First-principles data

We ran DFT-r2SCAN on MnCoGe2 (P21/m) (remark: the magnetic order is undecided) and found that its largest atomic moment is 3.58 μB, its magnetisation is 0.77 T, its size of the spin polarisation at Fermi level is 54 % and its lead of parallel spins over the best other order is 0.0 meV per magnetic atom.

We ran DFT-r2SCAN on the (210) face of orthorhombic CoB (Pnma) (spin-restricted) and found that its work function is 5.3 eV.